Computed values

| crystal | symmetry | functional | result |
|---|---|---|---|
| tetragonal Ca₂ScPt₃Ge₄ | P4̄m2 | r2SCAN | free-carrier plasma energy without interband screening 4.14 eV; lowest principal unscreened plasma frequency 3.14 eV; lowest plasmon frequency 14.60 eV; fraction of incident sunlight absorbed by an opaque specimen 43 %; T_vis of a 10 nm film 28 %; hyperbolic spectral bandwidth Δ(ħω) 0.00 eV |
| orthorhombic TiCu₂Al₃ | Cmmm | r2SCAN | free-carrier plasma energy without interband screening 5.19 eV; lowest principal unscreened plasma frequency 3.51 eV; lowest plasmon frequency 16.90 eV; fraction of incident sunlight absorbed by an opaque specimen 43 %; T_vis of a 10 nm film 23 %; hyperbolic spectral bandwidth Δ(ħω) 0.00 eV |
| tetragonal Mg₅Au₄In | P4/mmm | r2SCAN | free-carrier plasma energy without interband screening 7.97 eV; lowest principal unscreened plasma frequency 6.97 eV; lowest plasmon frequency 8.60 eV; negative of the ratio of the real to the imaginary part of the permittivity at 633 nm 2.9; fraction of incident sunlight absorbed by an opaque specimen 13 %; T_vis of a 10 nm film 26 % |
| orthorhombic Mg₂PdAg₅ | Pbam | r2SCAN | free-carrier plasma energy without interband screening 6.86 eV; lowest principal unscreened plasma frequency 6.50 eV; lowest plasmon frequency 7.54 eV; negative of the ratio of the real to the imaginary part of the permittivity at 633 nm 3.2; fraction of incident sunlight absorbed by an opaque specimen 18 %; T_vis of a 10 nm film 54 % |